Computed values

1. 1T-SnSe2 (space group P-3m1), sheet, 4 layers: HSE06@PBE computed energy gap 1.1 eV [measured: SnSe2 (P-3m1): band gap = 1.0 eV (n-type)]
2. GeNiPdSi (space group Pmn2$_1$, No. 31): SevenNet-0 (machine-learned potential) (remark: doubtful: it relaxed to a cell whose proportions differ from the given one's by over 8%) cell volume per atom 14 Å^3/atom
3. AlMoTi$_2$ (space group Fm$\bar{3}$m, No. 225), (110)-oriented surface, 6.7 Å film: DFT (PBEsol) electron work function 4.6 eV
4. tungsten monophosphide (space group P$\bar{6}$m2, No. 187), (11$\bar{2}$0)-oriented surface, 8.0 Å film: revPBE (remark: doubtful: it includes the strain energy of another functional's geometry) E$_{surf}$ 2.3 J/m^2
5. NbSe$_4$W (space group P$\bar{6}$m2, No. 187), under -2.4% of biaxial strain in the (0001) plane: r2SCAN+rVV10 DOS within ~0.4 eV of E$_F$ 0.400 states/eV per atom
6. Ca$_3$CdO$_4$ (space group P4/mmm, No. 123), (110)-oriented surface, 9.5 Å film: DFT (PBE) (remark: doubtful: it includes the strain energy of another functional's geometry) E$_{surf}$ 0.7 J/m^2
7. Mo6C5 (space group C2/m): r2SCAN+SOC (remark: doubtful: it includes the strain energy of another functional's geometry) formation energy 0.0 eV per atom
8. Al$_2$GaInO$_6$ (space group R3, No. 146): DFT-LDA cell volume per atom 9 Å^3/atom
9. GaBNSb (space group P3m1), neutral N interstitial, 36-atom cell: DFT (PBEsol) DOS within ~0.4 eV of E$_F$ 0.154 states/eV per atom
10. Ge$_2$Si$_6$Ti$_2$VZr (space group C222, No. 21): PET-OMat-S (machine-learned potential) cell volume per atom 15 Å^3/atom
11. MoNb (space group P2/m, No. 10), (100)-oriented surface, 3.7 Å film: DFT (PBE) DOS within ~0.2 eV of E$_F$ 1.141 states/eV per atom
12. Ru3PtO8 (space group Cmmm): DFT (PBEsol) bulk elastic modulus 278 GPa